First-principles data

Task: estimate the r2SCAN result for ZnGa2GeN4 (#31) (elements: metals).
Answer: ΔE for the lowest-energy site swap of two unlike atoms 0.45 eV